Within r²SCAN ΔSCF on r²SCAN+rVV10 geometries, a surface O atom (bonded to H and Zn, and to In of the adsorbate; donating an H bond to O; 0.6 Å above the adsorbate-free surface's top heavy atom; one of 2 alike) beside reacted InMe3 (split into C2H6In (on O) and CH3 (on Zn)) on hydroxylated wurtzite ZnO(0001), with 5.6 bridging OH per nm² (coverage 0.92 per nm²) (remark: its lab check passed, but had no case like this; the slab has an unscreened polarization field; other products may be lower) is found to have a screening component of the substrate-referenced oxygen 1s binding-energy shift of 1.06 eV.